Simulation summary

| Compound | Symmetry | Functional | Remark | Result |
|---|---|---|---|---|
| cubic Sc4CO3 | Pm-3m, no. 221 | r2SCAN | - | avg. Bader vol. (Sc) 9.3 Å3; avg. Bader vol. (C) 16.5 Å3; avg. Bader vol. (O) 12.4 Å3 |
| orthorhombic FePd14Zn | Amm2, no. 38 | r2SCAN | - | net magnetic moment μ 0.46 μB/atom |
| hexagonal SrZnAl | P-6m2, no. 187 | r2SCAN | - | imaginary dielectric function ε2 (interband only) at 3 eV 10; imaginary dielectric function ε2 (interband only) at 5 eV 4.1 |
| K2VBr4F2 | I4/mmm | r²SCAN+U+rVV10 | - | formation enthalpy -1.97 eV atom⁻¹ |
| tetragonal SrCaRuO4 | I4mm, no. 107 | r2SCAN | - | formation enthalpy -2.33 eV atom⁻¹ |
| La2C2F | C2/c | r2SCAN | - | unscreened intraband plasma energy 2.65 eV; minimum unscreened ħω_p over polarizations 0.67 eV; position of the lowest plasmon resonance 10.12 eV; solar absorptance of an opaque sample 58 %; luminous transmittance T_lum for a 10 nm thin film 46 %; hyperbolic bandwidth 0.22 eV |
| hexagonal Y3Mg3Pd2Zn | P-62m, no. 189 | r2SCAN | - | density of states at the Fermi energy 0.77 per eV per atom |
| Pd6Au5In | Cmmm | r2SCAN | - | density of states at the Fermi energy 0.28 per eV per atom |
| Sc2ZnSi | P21/m | r2SCAN | - | Zn-site Vzz 1.65 ×10²¹ V/m²; asymmetry parameter of the electric field gradient at Zn 0.43; magnitude of CQ(Zn) 4.88 MHz; highest NQR transition frequency for Zn 1.42 MHz; Si-site Vzz -0.37 ×10²¹ V/m²; asymmetry parameter of the electric field gradient at Si 0.46 |
| monoclinic Sr8AgGa2 | Cm, no. 8 | r2SCAN | - | ρλ along the worst axis 72.4 ×10⁻¹⁶ Ω m²; spin polarisation of the current 43 % |
| orthorhombic aluminum oxyfluoride | Pmmn, no. 59 | r²SCAN+rVV10 shifted to the HSE06 gap | - | index of refraction along a at a wavelength of 589 nm 1.55; refractive index n along [010] at λ = 589 nm 1.54; RI at 589 nm (along c) 1.52 |
| orthorhombic La3TiSe6 | Cmc21, no. 36 | r²SCAN+rVV10 | - | avg. Bader vol. (La) 22.2 Å3; avg. Bader vol. (Ti) 13.1 Å3; avg. Bader vol. (Se) 35.9 Å3 |
| In4GeS3 | Pmmn | r²SCAN+rVV10 | - | imaginary dielectric function ε2 (interband only) at 3 eV 9.9; imaginary dielectric function ε2 (interband only) at 5 eV 8.5 |
| tetragonal Rb2TlTaO4 | I-4, no. 82 | r2SCAN | - | avg. Bader vol. (Rb) 27.6 Å3; avg. Bader vol. (Tl) 31.1 Å3; avg. Bader vol. (Ta) 12.4 Å3; avg. Bader vol. (O) 19.7 Å3 |
| monoclinic C12H19N3O4 | Pc, no. 7 | r²SCAN+rVV10 | - | hole effective mass mh* at 3° from [100] 2.0 m0; hole effective mass mh* at 3° from the (001) normal 31 m0 |
| tetragonal YScNiRu | P4mm, no. 99 | r2SCAN | metallic, and in good metals electrons carry most of the heat | bulk-to-shear modulus ratio 2.16; longitudinal acoustic velocity 5.20 km s⁻¹; transverse speed of sound 2.78 km s⁻¹; vm 3.10 km s⁻¹; T_Debye 355 K; minimum phonon thermal conductivity 0.88 W/(m·K) |
| tetragonal Sc2MgPt4Al | P4/mmm, no. 123 | r2SCAN | - | magnitude of CQ(Al) 0.631 MHz; highest NQR transition frequency for Al 0.189 MHz |
| orthorhombic TaV6Mo5 | Cmmm, no. 65 | r2SCAN | - | plasma energy 6.19 eV; root-mean-square Fermi velocity 4.78 ×10⁵ m/s; ρ·λ 6.98 ×10⁻¹⁶ Ω m²; min. plasma freq. 5.45 eV; maximum plasma frequency 7.00 eV; figure of merit ρλ along the optimal transport axis 5.75 ×10⁻¹⁶ Ω m² |
| orthorhombic Ca2ZnSnO5 | Cmc21, no. 36 | r2SCAN | - | D_calc 5.03 g/cm³ |
| orthorhombic CsMgPdF6 | Imma, no. 74 | r2SCAN | - | formation enthalpy -2.67 eV atom⁻¹ |
| trigonal CsSrIrCl6 | P312, no. 149 | r²SCAN+rVV10 | - | electron DOS mass mde 8.6 m0; effective density of states at the conduction band edge at 300 K 6.4e+20 cm⁻³; energy distance from the lowest conduction band to the next 0.02 eV; effective hole mass 12 m0; m*_DOS,h 19 m0; effective density of states for holes at T = 300 K 2.1e+21 cm⁻³ |
| monoclinic Ti2Pd2Zn3 | C2/m, no. 12 | r2SCAN | - | avg. Bader vol. (Ti) 10.5 Å3; avg. Bader vol. (Pd) 20.8 Å3; avg. Bader vol. (Zn) 14.6 Å3 |
| tetragonal Sc2Ti2BiSb | I4mm, no. 107 | r2SCAN | - | Ti-site Vzz -3.33 ×10²¹ V/m²; asymmetry parameter of the electric field gradient at Ti 0.25; magnitude of CQ(Ti) 19.9 MHz; highest NQR transition frequency for Ti 4.23 MHz; Bi-site Vzz 5.56 ×10²¹ V/m²; asymmetry parameter of the electric field gradient at Bi 0.52 |
| Nb6RuPt | Pm-3 | r2SCAN | - | formation enthalpy -0.36 eV atom⁻¹ |
| orthorhombic C8H6ClNO2 | P212121, no. 19 | r²SCAN+rVV10 | - | ΔE_hull 279 meV atom⁻¹; cohesive energy per atom 5.11 eV atom⁻¹; D_calc 1.71 g/cm³ |
| high boracite (Mg3B7O13Cl) | - | r2SCAN | - | Mg-site Vzz 4.26 ×10²¹ V/m²; asymmetry parameter of the electric field gradient at Mg 0.00; magnitude of CQ(Mg) 20.5 MHz; highest NQR transition frequency for Mg 6.15 MHz; Cl-site Vzz 0.00 ×10²¹ V/m² |
| tetragonal La3Ni2P2N3 | I4/mmm, no. 139 | r2SCAN | - | colour parameter L* 62; a* coordinate in CIELAB color space 2; CIELAB b* -2; C*ab 3 |
| tetragonal Cs2SeI2Br4 | I4/mmm, no. 139 | r²SCAN+rVV10 | - | effective mass of electrons 0.09 m0 |
| monoclinic Mg8PdCu2 | C2/m, no. 12 | r2SCAN | - | Pd 4d orbital occupancy per atom 9.7; normalized first moment of the occupied Pd 4d projected density of states about EF -3.28 eV; Cu 3d orbital occupancy per atom 9.9; normalized first moment of the occupied Cu 3d projected density of states about EF -3.19 eV |
| trigonal Nb3Fe7CoAl | P3m1, no. 156 | r2SCAN | - | plasma energy 2.21 eV; root-mean-square Fermi velocity 1.91 ×10⁵ m/s; ρ·λ 21.2 ×10⁻¹⁶ Ω m²; min. plasma freq. 1.71 eV; maximum plasma frequency 2.42 eV; figure of merit ρλ along the optimal transport axis 17.8 ×10⁻¹⁶ Ω m² |
| rhombohedral CaSnSe3 | R-3, no. 148 | r²SCAN+rVV10 | - | Ca-site Vzz 0.22 ×10²¹ V/m²; asymmetry parameter of the electric field gradient at Ca 0.00; magnitude of CQ(Ca) 0.215 MHz; highest NQR transition frequency for Ca 0.046 MHz; Sn-site Vzz 0.09 ×10²¹ V/m²; asymmetry parameter of the electric field gradient at Sn 0.00 |
| monoclinic LiTcF5 | C2/c, no. 15 | r2SCAN | - | Tc 4d orbital occupancy per atom 4.5; occupied Tc 4d band centre relative to the VBM -3.52 eV; F 2p orbital occupancy per atom 5.6; occupied F 2p band centre relative to the VBM -4.32 eV |